SnGeSi14 (P-42m), neutral Si vacancy (site 1 of 5), 32-atom cell, from the pure elements; PBEsol; defect formation energy 3.00 eV
SnSi<sub>4</sub>C<sub>5</sub> (R3m), neutral interstitial Li (Li<sub>i</sub>), 30-site supercell, all Δμ = 0 relative to the elemental phases; PBE (remark: doubtful); defect formation energy 2.02 eV
WTaO4 (P-421m), neutral W vacancy, 24-atom cell, from the pure elements; PBE; defect formation energy -0.30 eV
Mo<sub>2</sub>W<sub>2</sub>SeTe<sub>7</sub> (Pm), neutral vacancy on the Te sublattice (VTe) (site 5 of 7), 24-site supercell, all Δμ = 0 relative to the elemental phases; rVV10; defect formation energy 2.53 eV
ScSbSeTe<sub>2</sub> (R3m), neutral vacancy on the Te sublattice (VTe) (next to 3 Sc), biaxially strained by -1% in the (0001) plane (ordered-cell indices), supercell of 35 atoms, chemical potentials of the pure elements; PBE (remark: doubtful: it includes the strain energy of another functional's geometry); defect formation energy 2.54 eV
WGeSi (I4mm), neutral Ge-on-Si antisite, 27-atom cell, from the pure elements; PW91 (remark: doubtful: it includes the strain energy of another functional's geometry); defect formation energy 0.67 eV
B2 AlCo, neutral vacancy on the Al sublattice (VAl), 32-atom host supercell, Al-rich regime; LDA (remark: doubtful: it includes the strain energy of another functional's geometry); defect formation energy 3.62 eV
Al<sub>5</sub>CuNbTi (P4/mmm), neutral Al on the Ti site (AlTi), 32-site supercell, all Δμ = 0 relative to the elemental phases; PBEsol; defect formation energy 0.59 eV
D022 Pd<sub>3</sub>Nb (I4/mmm), neutral Nb on the Pd site (NbPd) (site 2 of 2), 36-atom host supercell, Nb-rich regime; PET-OMAD-S (machine-learned potential); defect formation energy 0.61 eV
kesterite-type SnZnCu<sub>2</sub>S<sub>4</sub>, neutral vacancy on the Cu sublattice (VCu) (site 2 of 2), 32-site supercell, all Δμ = 0 relative to the elemental phases; AM05 (remark: doubtful: it includes the strain energy of another functional's geometry); defect formation energy 0.83 eV
BaSrNb2O6 (P4/mmm), neutral Sr interstitial, 30-atom cell, from the pure elements; r2SCAN (remark: doubtful: it includes the strain energy of another functional's geometry); defect formation energy 7.12 eV
GaInAsSb (R3m), neutral Sb on the Ga site (SbGa), 52-site supercell, all Δμ = 0 relative to the elemental phases; r2SCAN (remark: doubtful: it includes the strain energy of another functional's geometry); defect formation energy 1.50 eV
beta-pyrochlore Os<sub>2</sub>CsO<sub>6</sub>, neutral vacancy on the Os sublattice (VOs), 36-site supercell, all Δμ = 0 relative to the elemental phases; PBEsol; defect formation energy 4.20 eV
InZrMgC (P-6m2), neutral In on the Mg site (InMg), 32-site supercell, all Δμ = 0 relative to the elemental phases; PBEsol; defect formation energy 0.83 eV
C (Fd-3m), neutral C self-interstitial (C<sub>i</sub>), 32-site supercell, all Δμ = 0 relative to the elemental phases; MEAM (force field); defect formation energy 6.59 eV
Zr<sub>3</sub>HfO<sub>8</sub> (P-42m), neutral interstitial Cu (Cu<sub>i</sub>), 24-site supercell, all Δμ = 0 relative to the elemental phases; MACE-MPA-0 (machine-learned potential); defect formation energy 4.75 eV